DFT results

compound	case	theory	remark	computed mean energy of the second-lowest impurity band in the gap (above the valence band edge) [eV]	computed bottom of the second-lowest impurity band in the gap (above the valence band edge) [eV]	computed top of the second-lowest impurity band in the gap (above the valence band edge) [eV]	filling of the second-lowest impurity band in the gap [%]	share on Se of the second-lowest impurity band in the gap [%]	share on Se's neighbors of the second-lowest impurity band in the gap [%]
SnO2 (P42/mnm) doped on the O site at an atomic ratio Se/(Se + O) = 1.04% (5.7×10²⁰ cm⁻³)	neutral dopant array, unrelaxed cell (undoped r2SCAN lattice), site symmetry m, SOC off	TASK on r²SCAN geometries	not checked against measurements; another form is close in energy, and other methods may prefer it	0.70	0.70	0.71	100	47	5